Calculated properties

SbCl5 (space group P21/c) was studied in optPBE-vdW (remark: doubtful: it includes the strain energy of another functional's geometry), where its formation energy from the elements equals -0.83 eV/atom. Nb2Ni (space group Fmmm) was studied in PET-OMat-S (machine-learned potential), where its formation energy from the elements equals -0.09 eV/atom. Mg4Pd3Cu (space group R-3m, #166) was studied in PET-OMat-S (machine-learned potential), where its formation energy from the elements equals -0.57 eV/atom. Sc2Ru4GaIn (space group P4/mmm, #123) was studied in DFT-HSE06 (remark: doubtful: it includes the strain energy of another functional's geometry), where its formation energy from the elements equals -0.48 eV/atom. Within DFT-r2SCAN, BaCaSc4O8 (space group F-43m, #216) is found to have a formation energy from the elements of -3.60 eV/atom. Sc2FeCo3 (space group R-3m) was studied in DFT-r2SCAN (remark: doubtful), where its formation energy from the elements equals -0.31 eV/atom. Ti5NbIr6 (space group Immm, #71) was studied in SevenNet-l3i5 (machine-learned potential), where its formation energy from the elements equals -0.81 eV/atom. ScBi3Fe2O9 (space group C2/m, #12) was studied in DFT-HSE06 (remark: doubtful: it includes the strain energy of another functional's geometry), where its formation energy from the elements equals -1.48 eV/atom.